DFT results

DFT-r2SCAN gives hexagonal Sc6CuP2 (P-62m) a volume of 19.2 Å³ per atom.
CHGNet 0.3.0 (machine-learned potential) gives gamma′-Pt3Al ((110) in-plane biaxial strain of +1.6%) a volume of 15.3 Å³ per atom.